Calculated properties

crystal & system & theory & remark & barrier height from the adsorbed reactant to the transition state [eV] \\
\hline
the reaction Ru(PhEt)(chd)* → Ru(PhEt)* + chd* on Ru(0001) precovered with 7.5 O per nm² & 1.59 nm² cell, PhEt: ethylbenzene, chd: 1,3-cyclohexadiene & r²SCAN+rVV10//rev-vdW-DF2 & the same calculation in rev-vdW-DF2 missed its lab check on clean surfaces' barriers; the path may rise further; only an estimate, as no saddle converged & 1.37 \\